Compound	Space group	Method	Density [g/cm³]	Cohesive energy [eV/atom]	States at Fermi level [per eV per atom]
Ce2OsIr3	R-3m	r²SCAN	15.91	6.89	1.51